Calculated properties

compound  space group  system  method  remark  result
In2Ni3O12Si3  Pnma  -  HSE  -  computed bandgap energy 4.6 eV
ordered Na0.4Li1.6O  I4/mmm  -  r²SCAN  -  shear modulus G 65 GPa; Young's modulus 153 GPa
LaDy5Al6O18  Pmc21  -  r²SCAN  -  mean atomic volume 10 Å3/atom
La7Sc  Cmmm  (401) facet  PET-MAD, on structures that it relaxed and DFT didn't  on (401), next to La  dissociative adsorption barrier of gas-phase CH4 (MLIP, on MLIP-relaxed structures) 0.79 eV; transition-state energy for CH4 dissociation (MLIP energies and geometries) 0.79 eV
FH2NZn  Pmm2  -  r²SCAN  -  mean atomic volume 9 Å3/atom
Pt4ScZn11  P4/mmm  (101) facet, slab: large  RPBE  relaxed again to a volume 8% larger than its try's  RPBE adsorption energy of C 3.00 eV; RPBE adsorption energy of O -1.35 eV; RPBE adsorption energy of C relative to that of O 4.35 eV
N4Sc2TiW  Pmmn  -  r²SCAN  -  total magnetic moment per atom 0.0 μB/atom
Sc2SnO  P3121  (01-11) surface  r²SCAN  -  surface formation energy 1.1 J/m2
CoMnSn4  I422  -  r²SCAN  -  largest atom-resolved magnetic moment 3.29 μB; volume magnetization μ0M 0.00 T; abs((N_↑ − N_↓)/(N_↑ + N_↓)) at EF 0.00 %; energy of the lowest non-ferromagnetic order relative to the ferromagnetic state -55 meV per magnetic atom
MnIr2  Cm  -  r²SCAN  -  density 17.36 g/cm^3; decomposition energy ΔEd (compound minus competing phases) 46 meV/atom; crystal binding energy relative to isolated atoms 6.10 eV/atom; D(EF) 0.64 per eV per atom
AcTaO4  I41/a  -  r²SCAN  -  density 8.54 g/cm^3; decomposition energy ΔEd (compound minus competing phases) 25 meV/atom; crystal binding energy relative to isolated atoms 7.31 eV/atom
BiCuMg  F-43m  -  HSE06+D3  -  density 8.14 g/cm^3